DFT results

With r2SCAN, we obtain for La5Bi (space group Cmmm, No. 65) a μ_Bi of 0.04 Bohr magnetons.
Calculations on GdAcV2O8 (space group I-4m2, No. 119) with r2SCAN yield a μ_Gd of 6.91 Bohr magnetons.
Calculations on PbInTiI6 (space group P1, No. 1) with r2SCAN+U+rVV10 yield a μ_Ti of 0.96 Bohr magnetons.
With r2SCAN+rVV10, we obtain for YRhBi2 (space group I4/mmm, No. 139) a μ_Rh of 0.44 Bohr magnetons.
Calculations on Rb2CrI4 (space group I4/mmm, No. 139) with r2SCAN+U+rVV10 yield a μ_Cr of 3.83 Bohr magnetons.
With r2SCAN+rVV10, we obtain for C8H12CuN6O6S2 (space group P21/c, No. 14) a μ_Cu of 0.64 Bohr magnetons.
Calculations on Fe4Co3Ir (space group P4/mmm, No. 123) with r2SCAN yield a μ_Fe of 3.18 Bohr magnetons and a μ_Ir of 0.89 Bohr magnetons.
Calculations on AgMn2I6 (space group P-31m, No. 162) with r2SCAN+U+rVV10 yield a μ_Ag of -0.09 Bohr magnetons, a μ_Mn of 4.52 Bohr magnetons and a μ_I of -0.05 Bohr magnetons.
Calculations on Ni2PtAu (space group P4/nmm, No. 129) with r2SCAN yield a μ_Pt of 0.33 Bohr magnetons.
With r2SCAN+U, we obtain for Cs2NaPuF6 (space group Fm-3m, No. 225) a μ_Pu of 4.36 Bohr magnetons.
With r2SCAN+rVV10, we obtain for Na2TlGdI6 (space group C2, No. 5) a μ_Gd of 7.01 Bohr magnetons.
With r2SCAN+U, we obtain for Eu2PuMoO6 (space group C2/m, No. 12) a μ_Eu of 6.43 Bohr magnetons, a μ_Pu of 3.63 Bohr magnetons and a μ_Mo of 1.62 Bohr magnetons.
With r2SCAN, we obtain for NaSr3PdO6 (space group R-3c, No. 167) a μ_Pd of 0.26 Bohr magnetons and a μ_O of 0.11 Bohr magnetons.
Calculations on Ag3PdBr2Cl6 (space group C2/m) with r2SCAN yield a μ_Br of 0.06 Bohr magnetons.
With r2SCAN+rVV10, we obtain for MnGe6Se8 (space group R-3, No. 148) a μ_Mn of 3.46 Bohr magnetons.
With r2SCAN, we obtain for Sc7RhCl12 (space group R-3, No. 148) a μ_Rh of 0.04 Bohr magnetons.
With r2SCAN, we obtain for Sc3Fe7Co2 (space group R-3m, No. 166) a μ_Co of 1.86 Bohr magnetons.
Calculations on Ba4LuRe2O12 (space group R-3m, No. 166) with r2SCAN yield a μ_Re of 0.21 Bohr magnetons.
With r2SCAN, we obtain for K2CuMnS4 (space group Fddd, No. 70) a μ_Cu of -0.07 Bohr magnetons, a μ_Mn of 2.06 Bohr magnetons and a μ_S of -0.04 Bohr magnetons.
Calculations on Fe2Rh3Pd3 (space group Pmmm, No. 47) with r2SCAN yield a μ_Fe of 3.45 Bohr magnetons.
Calculations on La2MnAgAs2O2 (space group P-4m2, No. 115) with r2SCAN yield a μ_Mn of 4.02 Bohr magnetons and a μ_As of -0.11 Bohr magnetons.
Calculations on Ba2BiIrO6 (space group Fm-3m) with r2SCAN yield a μ_Ir of 0.87 Bohr magnetons and a μ_O of 0.12 Bohr magnetons.
Calculations on Ra6NpO8 (space group Fm-3m, No. 225) with r2SCAN+U yield a μ_Np of 2.65 Bohr magnetons.
With r2SCAN, we obtain for CoIr2Zn (space group R3m, No. 160) a μ_Co of 2.13 Bohr magnetons.
With r2SCAN, we obtain for Mn2CuAl (space group P4mm) a μ_Cu of 0.05 Bohr magnetons and a μ_Al of 0.05 Bohr magnetons.
Calculations on Y12MgCo6 (space group Im-3) with r2SCAN yield a μ_Y of -0.14 Bohr magnetons, a μ_Mg of -0.17 Bohr magnetons and a μ_Co of 1.02 Bohr magnetons.
With r2SCAN, we obtain for Ca2NpN3 (space group C2/m) a μ_Np of 2.00 Bohr magnetons.
With r2SCAN, we obtain for Yb6IrO12 (space group R-3, No. 148) a μ_Yb of 0.93 Bohr magnetons and a μ_Ir of 1.17 Bohr magnetons.
With r2SCAN, we obtain for LaNiOs (space group Imma, No. 74) a μ_Ni of 0.11 Bohr magnetons.
Calculations on YCo2Zn10 (space group Fmmm, No. 69) with r2SCAN yield a μ_Y of 0.03 Bohr magnetons and a μ_Co of 1.56 Bohr magnetons.
Calculations on Rb3UNp3S8 (space group R-3m, No. 166) with r2SCAN+rVV10 yield a μ_U of 2.06 Bohr magnetons and a μ_Np of 3.61 Bohr magnetons.
With r2SCAN+U, we obtain for CaCdUF8 (space group I-4m2, No. 119) a μ_U of 1.71 Bohr magnetons.